{"compound": "Ru in place of one Al atom 2.1 Å below the Al/Ni-terminated NiAl(110) surface", "method": "rev-vdW-DF2", "height of Ru relative to the top atomic plane of the clean surface [angstrom]": -2.10, "off-site displacement of Ru [angstrom]": 0.03, "nearest-neighbor Ru–Ni distance [angstrom]": 2.48, "nearest-neighbor Ru–Al distance [angstrom]": 2.78, "Bader charge on Ru [e]": -0.67, "maximal displacement magnitude among host atoms [angstrom]": 0.15}
{"compound": "the gas-phase reaction Zr(GeH3)Cl3 → ZrCl3 + GeH3", "method": "r²SCAN-D4//PBE0-D3(BJ)", "remark": "not checked against measurements", "bond dissociation energy at 298 K (as an enthalpy) [kJ mol⁻¹]": 219.8}
{"compound": "hydroxylated m-ZrO2(-111) slab carrying 4.5 bridging OH per nm²", "system": "HfCl4 adsorbed on a full inhibitor layer of butanal (bound by butanal + H* → C4H9O*; 3.0 per nm²), 1.33 nm² cell", "method": "ωB97M-V//r²SCAN+rVV10", "remark": "not checked against measurements", "non-dissociative adsorption energy (negative if bound) [eV]": -1.79}
{"compound": "amorphous SiO2 surface bearing 4.1 OH groups per nm²", "system": "reaction O-H* + HfI4 → O-HfI3* + HI at a full inhibitor layer of butylphosphonic acid (bound by BuPO3H2 + OH* → PC4H10O3* + H2O; 3.4 per nm²), less one molecule per cell,, 1.45 nm² cell", "method": "rev-vdW-DF2//r²SCAN+rVV10", "remark": "not checked against measurements; one patch of a glass that a learned potential made; the separated products may be too high; the slab has a lower form", "reaction energy to the fully separated products, referenced to the separated reactants [eV]": -0.48}
{"compound": "Cu2O(100) surface bearing 5.6 bridging OH groups per nm², representing the native oxide of copper", "system": "reaction CoCp2 → C10H9Co* + H* (by C-H scission; CoCp2 = bis(cyclopentadienyl)cobalt), 1.43 nm² cell", "method": "HSE06-D3(BJ)//r²SCAN+rVV10", "remark": "r2SCAN+rVV10 missed its lab check on barriers; a higher saddle may lie on the way", "ΔE‡ (from the adsorbed state) [eV]": 1.49, "apparent activation energy relative to the separated reactants [eV]": 0.66}
{"compound": "Ti-doped polar orthorhombic Hf0.5Zr0.5O2 (Pca2₁) with Ti on 12.5% of cation sites", "system": "stress-free, one quasi-random Hf14Zr14Ti4O64 cell, single domain, axis 1 the long one and 3 along the polarization as counted from fluorite", "method": "r²SCAN+rVV10", "remark": "not checked against measurements", "stiffness tensor element c11 [GPa]": 297, "stiffness tensor element c22 [GPa]": 380, "stiffness tensor element c33 [GPa]": 369, "stiffness tensor element c23 [GPa]": 110, "stiffness tensor element c13 [GPa]": 66, "stiffness tensor element c12 [GPa]": 104}
{"compound": "monoclinic HfO2", "space_group": "P2_1/c, no. 14", "system": "C replacing O paired with S replacing O, charge 0, on the O site with 3 Hf at 2.04 to 2.14 Å and the O site with 4 Hf at 2.14 to 2.25 Å, atom: S with 1 C at 1.82 Å and 6 Hf at 2.51 to 3.04 Å, part of the defect", "method": "PBEsol ΔSCF on r²SCAN geometries", "remark": "such values missed their lab check, which had only other elements", "S 2p binding energy minus that of sulfur substituting for oxygen in charge state 0 [eV]": 1.58}
{"compound": "α-GeTe", "space_group": "R3m", "system": "Bi on Ge's site", "method": "DD-RSH-CAM + a hydrogenic model with r²SCAN's band mass", "remark": "spin-orbit coupling matters here, and is left out; this method missed its lab check", "transition level ε(1+/0) measured from the VBM [eV]": 0.55, "transition level ε(1+/0) measured down from the CBM [eV]": 0.00}
{"compound": "dissociation of adsorbed AlHCl2 into AlCl2* and H* on Al-terminated θ-CuAl2(001)", "method": "RPBE//rev-vdW-DF2", "remark": "this method puts whole depositions too far uphill", "reaction energy E_rxn, non-interacting separate adsorbates [eV]": 0.12}
{"compound": "Ti", "space_group": "P6_3/mmc, no. 194", "system": "diffusion of interstitial Mn", "method": "r2SCAN", "magnetic moment of Mn at the transition state [Bohr magnetons]": 0.0, "relaxation volume at the saddle point [Å^3]": 12.7, "nearest manganese-titanium distance at the transition state [angstrom]": 2.08}
{"compound": "melt-quenched amorphous InGaZnO4 (quench rate 3 K/ps)", "system": "O atom (neighbours Ga at 1.90 Å (which has 4 O), Ga at 2.03 Å (5 O), In at 2.11 Å (4 O)), defect-free, quenched sample 1, 1 eV broadening, energy scale calibrated to ZnO's measured peak", "method": "LAK with a full core hole on r²SCAN geometries", "remark": "not checked against measurements; a learned potential made the glass", "O K-edge absorption cross section at the 1st of 3 peaks [Mb]": 0.95, "O K-edge XAS peak cross-section (peak 2 of 3) [Mb]": 1.10, "O K-edge XAS peak height (absolute cross section, 3rd of 3 peaks) [Mb]": 0.69}
{"compound": "fluorinated α-Al2O3(0001), with 15.3 bridging F per nm²", "system": "reacted atomic O (turned into FO (with F from the slab, on Al)), coverage 0.73 per nm²", "method": "r²SCAN on r²SCAN+rVV10 geometries", "remark": "other products may be lower", "change in vacuum level on adsorption (after minus before) [eV]": 0.06}
{"compound": "gas-phase reaction HfCp2Cl2 + SiF(OH)(OSiH3)2 → Hf(OSiF(OSiH3)2)Cp2Cl + HCl", "system": "second reactant: a molecular model of a silanol beside a fluoride; surface modeled: silica", "method": "r²SCAN-D4//ωB97X-D3(BJ)", "remark": "not checked against measurements", "ΔrH(298 K) [kJ mol⁻¹]": -1.8}
{"compound": "Ru(0001) surface covered by disordered RuO2 with 3.8 OH/nm² (Ru native-oxide model)", "system": "HfCl4 adsorbed on a full inhibitor layer of acetylacetone (enol) (bound by Hacac + OH* → C5H7O2* + H2O; 2.5 per nm²), 1.57 nm² cell, gas at 10 Pa", "method": "transition-state theory on optB88-vdW//r²SCAN+rVV10", "remark": "not checked against measurements; its electronic state is in doubt; one patch of a glass that a learned potential made; with estimated vibrations", "log10(equilibrium coverage) of the molecularly adsorbed species at 250 °C, as a fraction of sites and with reactions neglected": 0.0}
{"compound": "gaseous V(OiPr)2", "system": "name: diisopropoxovanadium", "method": "B2GP-PLYP-D3(BJ)//ωB97X-D3(BJ)", "remark": "not checked against measurements", "ionisation energy (vertical) [eV]": 6.98, "adiabatic ionization energy [eV]": 6.78}
{"compound": "gaseous Mo(O2CH)3⁺", "system": "cation of: tris(formato)molybdenum", "method": "ωB97M-V//ωB97X-D3(BJ)", "spin multiplicity of the ground state": 3}
{"compound": "B-doped wurtzite AlN with B on 4.17% of cation sites", "system": "(0001) film at 0% biaxial strain, one quasi-random Al46B2N48 cell, uniform polarization reversal through the layered hexagonal structure", "method": "PBEsol", "remark": "not checked against measurements", "barrier height for polarization switching [meV per formula unit]": 393.8, "energy difference between the reversed and initial states at fixed dopant positions [meV per formula unit]": 0.0}
{"compound": "the reaction AlH3F* → AlH3* + F* on Al-terminated Al3Ta(110)", "method": "r²SCAN+rVV10//rev-vdW-DF2", "remark": "this method puts whole depositions too far uphill", "reaction energy E_rxn, non-interacting separate adsorbates [eV]": 0.06}
{"compound": "amorphous In-Ga-Zn oxide (In:Ga:Zn = 1:3:2)", "system": "Ga atom (bonded to 5 O; 3.91 Å from the defect) at an O vacancy holding two H (charge 0; as two H on metals; the missing O was bonded to 2 Ga and 1 Zn; nearest metals Ga at 1.7 Å, Zn at 2.0 Å, Ga at 2.0 Å, Ga at 3.1 Å and In at 3.4 Å)", "method": "r2SCAN", "remark": "not checked against measurements; a learned potential made the glass; with the core hole its sign may differ", "Ga 1s BE shift (initial state only) vs. mean Ga BE of the defect-free film [eV]": 0.48, "initial-state ΔBE(Ga 1s) vs. the same atom without the defect [eV]": 0.10}
{"compound": "reaction Ru(chd)* + O* → Ru(cyclo[CH2CHCHCHCHCH])* + OH* on Ru(10-15)", "system": "chd: 1,3-cyclohexadiene", "method": "harmonic transition-state theory on optB88-vdW//rev-vdW-DF2", "remark": "the same calculation in rev-vdW-DF2 missed its lab check on barriers; the barrier may be far too high, as the path may not begin at the reactant's lowest pose", "200 °C forward rate constant per site at unit coverages, log10(k/s⁻¹)": -0.7, "300 °C forward rate constant per site at unit coverages, log10(k/s⁻¹)": 1.6, "400 °C forward rate constant per site at unit coverages, log10(k/s⁻¹)": 3.3, "base-10 logarithm of the per-site reverse rate constant in s⁻¹ at 300 °C and unit coverages": 0.9}
{"compound": "bare Mo(110)", "system": "ordered monolayer of the phosphonic acid C12H27O3P (R-PO(OH)2 → RPO3H* + ½ H2, R = dodecyl)", "method": "rev-vdW-DF2", "remark": "this kind of calculation missed its lab check", "molecular areal density of lowest energy per molecule (candidates 3.58, 4.09 and 4.77) [molecules/nm²]": 4.77}
{"compound": "F in place of O at the 180° domain wall on (11-20) in R3c LiNbO3", "system": "the Y wall, charge +1, defect at (0.625, 0.875, 0.25) of the non-polar parent's rhombohedral cell, one defect per 82 Å² of wall", "method": "r²SCAN on r²SCAN+rVV10 geometries", "remark": "not checked against measurements; uncorrected for its images' field, which can attract the wall", "energy barrier for the domain wall to step through the defect in the easier direction [eV]": 0.107, "migration barrier for the domain-wall step through the defect, harder direction [eV]": 0.244, "overall energy barrier for the domain wall to pass the defect, easier direction [eV]": 0.427, "overall migration barrier of the domain wall past the defect in the harder direction [eV]": 0.447}
{"compound": "interstitial H atom in the vicinity of the a-HfO2/a-Al2O3 interface", "system": "0.8 Å into the amorphous Al2O3 from interface 2, bonded to 1 O at charge +1, bonded to 2 Hf at charge -1", "method": "r2SCAN", "remark": "one site in one model; a metastable level in HSE06; the H stays a proton, with its electrons on the stack's own atoms; a charge may be bound only by the small cell; its depth differs with its charge; the same calculation in HSE06 missed its lab check", "(+1/0) charge transition level above the VBM of amorphous HfO2 [eV]": 4.17}
{"compound": "amorphous InZnO_x (In/Zn = 1/1)", "system": "O atom (neighbours Zn at 1.96 Å (which has 4 O), In at 2.08 Å (6 O), In at 2.17 Å (5 O), Zn at 2.31 Å (5 O); 2.68 Å from the defect) at an O vacancy (charge 0; the missing O was bonded to 2 In and 1 Zn; nearest metals In at 1.7 Å, Zn at 1.7 Å, In at 1.8 Å, Zn at 3.4 Å and Zn at 3.5 Å)", "method": "HSE06 ΔSCF on r²SCAN geometries", "remark": "not checked against measurements; a learned potential made the glass", "oxygen 1s core-level binding energy minus its mean value in the film without defects [eV]": -0.36}
{"compound": "amorphous indium gallium zinc oxide with an atomic ratio of In:Ga:Zn = 5:1:6", "system": "O atom (bonded to 1 In and 2 Zn; to 2 In and 2 Zn without the defect; 3.17 Å from the defect) at interstitial H (charge -1; as a hydroxyl; nearest metals Zn at 2.4 Å, Zn at 2.5 Å, In at 2.6 Å, In at 2.6 Å and In at 3.1 Å)", "method": "r2SCAN", "remark": "such values missed their lab check; a learned potential made the glass; it may ionize in a larger cell; metals trap two of the electrons, and in HSE06 such forms are almost never as stable as charge +1; includes a lasting rearrangement of the glass", "¹⁷O quadrupole coupling constant (C_Q) [MHz]": 5.42, "asymmetry parameter η of the electric field gradient tensor": 0.65}
{"compound": "single Rh adatom at a densely packed step edge of Ta(110)", "method": "transition-state theory on RPBE with PBEsol's prefactor", "remark": "the same calculation in r2SCAN+rVV10 missed its lab check on barriers", "step-down hop rate per path at 25 °C [s⁻¹]": 1.7e-12, "step-down hop rate per path at 100 °C [s⁻¹]": 1.1e-07, "step-down hop rate per path at 250 °C [s⁻¹]": 0.035, "step-down hop rate per path at 400 °C [s⁻¹]": 39}
{"compound": "bare Ir(111) slab", "system": "Ga atom (bonded to 3 C) of intact adsorbed GaMe3, coverage 0.98 per nm²", "method": "r²SCAN on r²SCAN+rVV10 geometries", "remark": "at best metastable, as a reacted form is lower; a charge-transfer final state, so the main line may lie higher", "Bader charge of Ga with the core hole (hole charge included) [e]": 1.26, "number of electrons gained by the adsorbate on core-hole formation from Bader analysis, which overestimates the charge transfer": 0.67}
{"compound": "an isolated pair of neutral Y and Mo atoms", "system": "lowest electronic state found, head-on collision, by centre-of-mass energy", "method": "scalar-relativistic LDA", "remark": "not checked against measurements", "minimum internuclear distance at a collision energy of 1 eV [angstrom]": 1.729, "minimum internuclear distance at a collision energy of 3 eV [angstrom]": 1.669, "minimum internuclear distance at a collision energy of 10 eV [angstrom]": 1.541, "minimum internuclear distance at a collision energy of 30 eV [angstrom]": 1.367, "minimum internuclear distance at a collision energy of 100 eV [angstrom]": 1.131, "minimum internuclear distance at a collision energy of 300 eV [angstrom]": 0.903}
{"compound": "unsupported 6-cation-layer slab model of the rutile (P42/mnm) GeO2 (100) surface", "system": "bare", "method": "one-shot HSE06 on r²SCAN+rVV10 orbitals and geometries", "remark": "this method missed its lab check; the k-mesh can miss a band edge", "depth of the bulk valence band maximum below the average of the two surface vacuum levels [eV]": 9.55}
{"compound": "V_O in the a-Al2O3/W(110) stack (two W(110) electrodes, O excess of 6.2 nm⁻²)", "system": "7.5 Å from the electrode's outer plane at interface 1, in the amorphous Al2O3, at a site bonded to 3 Al, 8.8×10¹³ per cm²", "method": "LAK", "remark": "one site in one model; includes a wider rearrangement of the stack; a lone defect's would differ; not checked against measurements", "ΔEf at the gate-electrode Fermi level, O2 molecules as reference [eV]": 5.85, "oxygen scavenging energy of this site, with the O ending as an interstitial in the electrode interior (negative = favorable) [eV]": 6.64, "energy to move O from this site to the nearer interface (negative if favorable) [eV]": 1.55}
{"compound": "acid dissociation C3H6NO2S⁻ ⇌ C3H5NO2S²⁻ + H⁺ in aqueous solution", "system": "ligand, in any protonation state: L-cysteinate", "method": "LC-ωPBE-D3(BJ)/SMD//B3LYP-D4 with no outer waters and a literature proton hydration energy", "remark": "the same calculation in ωB97M-V/SMD missed its lab check; the method's mean absolute error on like measurements is 3.8 log units", "−log Ka at 25 °C": 21.9}
{"compound": "Ge(100)-(2×1), with one H on each dimer atom", "system": "band of the antisymmetric Mo-O stretch of O bonded to Mo (one mode per cell) at the reacting site after the step Ge-H* + MoO2Cl2 → Ge-MoO2Cl* + HCl, 1.3 nm² cell", "method": "r²SCAN+rVV10", "remark": "the product may have lower forms", "average interatomic distance in the bonds that stretch [angstrom]": 1.690, "Cartesian interatomic force constant along the bond [eV/Å²]": 48.0}